LDA on r2SCAN+rVV10 geometries predicts that Gd on the Hf sublattice at the 180° domain boundary on (110) in polar orthorhombic Hf0.5Zr0.5O2 (Pca2_1, No. 29) (reversed tetragonal distortion with in-register polar layers, layered cation order alternating along c, q = -1, site (0, 0, 0) of the nonpolar parent cell, 74 Å² of wall per defect, wall motion via oxygen crossing the cation plane) (remark: not checked against measurements; depends on the cell's width) has a barrier for the same area of wall without the defect of 0.257 eV.
ωB97M-V/SMD//B3LYP-D4 with no outer waters gives the [Ag(SO4)2]³⁻ anion in water (linear, singlet, ligand bound by 2 sulfuryl O; ligand, in any protonation state: sulfate) an intrinsic atomic orbital charge on Ag of 0.69 e and a mean intrinsic atomic orbital charge per SO4 ligand of -1.85 e.
r2SCAN meta-GGA gives tetragonal P42/nmc Hf0.5Zr0.5O2 in which N replaces 3.12% and F replaces 3.12% of the anions (no applied stress, one SQS realization with cell contents Hf16Zr16O60N2F2) (remark: the same calculation in r2SCAN+rVV10 missed its lab check; the tetragonal cell is distorted, and is tetragonal only on average) an energy relative to the polar Pca21 phase of 52.3 meV per formula unit.
rev-vdW-DF2 predicts that the band of the bend of CH bonded to two C and Hf (the 4th highest in wavenumber of 5 such; 2 modes per cell) at the reacting site after the step O-Hf(C5H5)(NMe2)(OH)* + H2O → O-Hf(C5H5)(OH)2* + HNMe2 (earlier: HfCp(NMe2)3 binds at O-H and loses NMe2 as HNMe2, then H2O replaces the grafted group's NMe2 with OH, releasing HNMe2) on α-cristobalite SiO2(101) with a single-silanol density of 4.9 nm⁻² (1.6 nm² supercell) (remark: such values missed their lab check in r2SCAN+rVV10; the product may have lower forms) has a harmonic wavenumber (intensity-weighted mean) of 882 cm-1.
HSE06 on r2SCAN geometries gives an In atom (bonded to 5 O; 3.03 Å from the defect) at interstitial H (charge +1; as a hydroxyl; nearest metals In at 2.6 Å, In at 2.6 Å, In at 2.7 Å, Zn at 2.8 Å and Zn at 2.9 Å) in indium zinc oxide (amorphous, 2 In per 1 Zn) (remark: such values missed their lab check, which had only other elements; a learned potential made the glass) a quadrupole coupling C_Q of ¹¹⁵In of 97 MHz.
rev-vdW-DF2//r2SCAN+rVV10 predicts that the reaction Zr* + 4 F* + DME(g) → Zr vacancy + ZrF4(DME)(g) (DME = 1,2-dimethoxyethane) at a top Zr atom (originally bonded to 6 F) on (100) face of β-ZrF4 (surface unit cell of 1.54 nm²) (remark: not checked against measurements) has an overall reaction energy per atom removed of 1.38 eV.
HSE06 hybrid DFT gives the lithium-magnesium pair (Li_Zn–Mg_Zn) in IGZO in P2/m (Ga and Zn ordered in rows, charge +1, spin 1, about Cs symmetry, nucleus: Ga with 5 O at 1.87 to 2.12 Å, 1.92 Å from the atom with the most spin, mean of 2 alike) a quadrupole coupling eQVzz/h of ⁶⁹Ga of 12.9 MHz, a field-gradient asymmetry η of 0.85, a net spin on the atom (in its Voronoi cell) of -0.011 electrons, a net s spin on the atom (in its PAW sphere) of -0.005 electrons and a net p spin on the atom (in its PAW sphere) of -0.010 electrons.
ωB97X-D3(BJ) predicts that the gas-phase reaction SiH2I2 + HBr → SiH2BrI + HI has a Si-I distance (reacting bond in the first reactant) of 2.41 Å, a Si-I Mayer bond order (reacting bond in the first reactant) of 1.18, a Hirshfeld charge on the Si in the first reactant of 0.24 e, a H-Br distance (reacting bond in the second reactant) of 1.42 Å and a H-Br Mayer bond order (reacting bond in the second reactant) of 0.99.
r2SCAN molecular dynamics gives the recoil ejection of HfCl from the surface of a-HfO2 dosed with 0.8 HCl per nm², starting from the bare surface (outward normal recoil of the entire HfCl group, E = 25.37 eV (5 Hf-O bonds to the substrate, Hf depth 2.21 Å from the topmost atom), 1.19 nm² lateral cell, 0 K, 1 trajectory, ejected fragment = kicked atoms + ligands carried along − any that split off) (remark: may be off, as the trajectory didn't conserve energy well; a learned potential made the glass) a magnetic moment within the departing fragment's atomic spheres (at 244.3 fs) of 0.00 μB, a magnetic moment within the departing fragment's atomic spheres (at 283.3 fs) of 0.00 μB, a magnetic moment within the departing fragment's atomic spheres (at 322.3 fs) of 0.00 μB and a magnetic moment within the departing fragment's atomic spheres (at 378.46 fs) of 0.00 μB.
r2SCAN-D4//ωB97X-D3(BJ) gives gaseous Mo(CO)2 (name: dicarbonylmolybdenum) (remark: a ground state's spin is unsure) an adiabatic electron affinity of 1.39 eV.
HSE06 hybrid DFT gives an In dangling bond (backed by two As and two O) with Si in place of the In near the interface of Al2O3 on In-terminated InAs(001) (depth 1.0 Å in InAs from interface 1, upper cation-terminated InAs(001)/Al2O3 interface) (remark: one site in one model; one charge is only metastable; the defect moves or rebonds away from this site; this method missed its lab check) a transition level above valence band of InAs (+2/0) of 0.90 eV and a transition level above valence band of InAs (+1/0) of 0.71 eV.
r2SCAN meta-GGA predicts that the CsCl-type NiAl Σ3 (111)[1-10] symmetric tilt boundary with W replacing Al (solute coverage 1.76 atoms/nm²) (remark: not checked against measurements) has a segregation energy from the same sort of site in bulk NiAl (negative if bound) (most stable site) of -0.71 eV.
r2SCAN meta-GGA predicts that a Zn atom (neighbours O at 1.88, 1.90 and 1.96 Å; nearest metal Zn at 2.58 Å; 2.14 Å from the defect) with the most spin in its sphere at an O vacancy holding one H (charge 0; as H on metal; the missing O was bonded to 1 In and 3 Zn; nearest metals Zn at 1.6 Å, In at 2.1 Å, Zn at 2.1 Å, Zn at 2.1 Å and Zn at 3.1 Å) in indium zinc oxide (amorphous, 1 In per 3 Zn) (remark: a learned potential made the glass; it may ionize in a larger cell; this form is never the stable one in HSE06) has a net s spin on the atom (in its PAW sphere) of 0.031 electrons, a net p spin on the atom (in its PAW sphere) of 0.047 electrons and a net d spin on the atom (in its PAW sphere) of 0.012 electrons.
r2SCAN+rVV10 gives Zr(NMe2)4 adsorbed on GaN(0001), with OH on three in four of the top Ga atoms and H2O on the rest (undissociated, 0.95 molecules/nm²) (remark: the slab has an unscreened polarization field; the surface is metastable, as it has a lower form; at best metastable, as a reacted form is lower in r2SCAN+rVV10) a net Bader charge on the adsorbate of 0.15 e and a vacuum level shift on adsorption of -0.06 eV.
r2SCAN meta-GGA predicts that an In atom (bonded to 6 O; 3.47 Å from the defect) at an O vacancy holding two H (charge +2; as one H on metal and a hydroxyl; the missing O was bonded to 4 In; nearest metals In at 2.1 Å, In at 2.3 Å, In at 2.3 Å, In at 2.6 Å and Ga at 3.5 Å) in amorphous In-Ga-Zn oxide (In:Ga:Zn = 3:1:2) (remark: not checked against measurements; a learned potential made the glass; without the cell's charged background, about 0.2 eV higher per unit of positive charge; with the core hole its sign may differ) has an initial-state In 1s binding-energy shift (relative to its element's mean in the defect-free film) of 0.00 eV and an initial-state In 1s binding-energy shift (relative to the same atom without the defect) of -0.01 eV.
r2SCAN meta-GGA predicts that ruthenium at an interstitial site in sellaite (magnesium fluoride) (remark: the spin is unsure; a lower state may be missing) has a local moment on the Ru atom (charge -2, in its PAW sphere) of 1.83 μB.